formula; symmetry; system; functional; remark; result
Bi2MgN; P6_3/mmc; -; SevenNet-0 (machine-learned potential); -; "single-crystal elastic constant C44 14.26 GPa; polycrystalline Poisson's ratio ν (Hill average) 0.361; longitudinal sound speed in the polycrystalline material 3.055 km s⁻¹; polycrystalline transverse sound velocity 1.426 km s⁻¹; θD from elastic constants 172.0 K"
CdAu2Ga; P63/mmc; -; SCAN; -; average DOS within approximately ±0.2 eV of the Fermi level 0.191 states/eV per atom
SnCdZn2Ca2Ba; R3m; -; optB88-vdW; -; mean atomic volume 28.5 Å3/atom
Ir2Bi2O7 pyrochlore; -; uniaxial strain ∥ [111]: +1.6%; PET-MAD-S 1.6 (machine-learned potential); -; "strain energy 2.486 meV atom⁻¹; tension-positive uniaxial stress 3.832 GPa"
In2Al6P5As3; P3m1; -; DFT-PBEsol; -; formation energy from the elements -0.41 eV atom⁻¹
Ga2Mn3Ni3; Pmmm; -; DFT (r2SCAN); "not the ground state; doubtful"; mean atomic volume 12.7 Å3/atom
MgZnGe; P63/mmc; -; DFT (LDA); -; formation energy from the elements -0.08 eV atom⁻¹
Nb3Si2; P4/mbm; at 10 GPa; MACE-MPA-0 (machine-learned potential); -; mean atomic volume 15.1 Å3/atom